[r²SCAN] ZnNbO3F (space group C2/m), at 600 K: frequency at 50% cumulative lattice thermal conductivity for 100 nm grains = 79 cm-1, frequency at 90% cumulative lattice thermal conductivity for 100 nm grains = 569 cm-1
[r2SCAN+rVV10] trigonal Gd₂TeS₂ (space group P-3m1, trigonal), at 300 K: frequency at 50% cumulative lattice thermal conductivity for 100 nm grains = 61 cm-1, frequency at 90% cumulative lattice thermal conductivity for 100 nm grains = 122 cm-1
[r²SCAN] magnesium metasilicate post-perovskite, at 600 K: frequency at 50% cumulative lattice thermal conductivity for 100 nm grains = 280 cm-1, frequency at 90% cumulative lattice thermal conductivity for 100 nm grains = 594 cm-1
[r²SCAN] orthorhombic barium strontium oxide BaSr₂O₃ (space group Immm, orthorhombic), at 300 K: frequency at 50% cumulative lattice thermal conductivity for 100 nm grains = 80 cm-1, frequency at 90% cumulative lattice thermal conductivity for 100 nm grains = 255 cm-1
[r²SCAN] hexagonal magnesium tin oxide Mg₂Sn₃O₈ (space group P6₃mc, hexagonal), at 300 K: frequency at 50% cumulative lattice thermal conductivity for 100 nm grains = 85 cm-1, frequency at 90% cumulative lattice thermal conductivity for 100 nm grains = 172 cm-1
[r2SCAN+U] Mn₃Cr₂Si₃O₁₂ garnet, at 600 K: frequency at 50% cumulative lattice thermal conductivity for 100 nm grains = 68 cm-1, frequency at 90% cumulative lattice thermal conductivity for 100 nm grains = 425 cm-1
[r2SCAN+rVV10] CsPSeS2 (space group Immm), at 300 K: frequency at 50% cumulative lattice thermal conductivity for 100 nm grains = 33 cm-1, frequency at 90% cumulative lattice thermal conductivity for 100 nm grains = 202 cm-1
[r²SCAN] monoclinic ordered BeGeAs₁.₅P₀.₅ (space group C2, monoclinic), at 300 K: frequency at 50% cumulative lattice thermal conductivity for 100 nm grains = 89 cm-1, frequency at 90% cumulative lattice thermal conductivity for 100 nm grains = 160 cm-1
[r2SCAN+rVV10] Ca3P2 (space group C2/m), at 300 K: frequency at 50% cumulative lattice thermal conductivity for 100 nm grains = 69 cm-1, frequency at 90% cumulative lattice thermal conductivity for 100 nm grains = 186 cm-1
[r2SCAN+rVV10] YBiSe3 (space group R3m), at 300 K: frequency at 50% cumulative lattice thermal conductivity for 100 nm grains = 47 cm-1, frequency at 90% cumulative lattice thermal conductivity for 100 nm grains = 95 cm-1
[r²SCAN] monoclinic calcium silver tantalum oxide Ca₂Ag₃TaO₆ (space group C2/m, monoclinic), at 300 K: frequency at 50% cumulative lattice thermal conductivity for 100 nm grains = 103 cm-1, frequency at 90% cumulative lattice thermal conductivity for 100 nm grains = 230 cm-1
[r²SCAN] monoclinic dimagnesium tricarbide (space group C2/m, monoclinic), at 600 K: frequency at 50% cumulative lattice thermal conductivity for 100 nm grains = 170 cm-1, frequency at 90% cumulative lattice thermal conductivity for 100 nm grains = 339 cm-1
[r²SCAN] GaAl3N4 (space group P-43m), at 300 K: frequency at 50% cumulative lattice thermal conductivity for 100 nm grains = 239 cm-1, frequency at 90% cumulative lattice thermal conductivity for 100 nm grains = 389 cm-1
[r2SCAN+rVV10] trigonal SrCa₂Bi₂ intermetallic (space group P-3m1, trigonal), at 300 K: frequency at 50% cumulative lattice thermal conductivity for 100 nm grains = 40 cm-1, frequency at 90% cumulative lattice thermal conductivity for 100 nm grains = 74 cm-1
[r2SCAN+U] trigonal lanthanum chromium iridium oxide LaCrIrO₆ (space group P-31c, trigonal), at 600 K: frequency at 50% cumulative lattice thermal conductivity for 100 nm grains = 69 cm-1, frequency at 90% cumulative lattice thermal conductivity for 100 nm grains = 281 cm-1
[r²SCAN] cubic Mn₄GeSe₈ (space group F-43m, cubic), at 300 K: frequency at 50% cumulative lattice thermal conductivity for 100 nm grains = 36 cm-1, frequency at 90% cumulative lattice thermal conductivity for 100 nm grains = 112 cm-1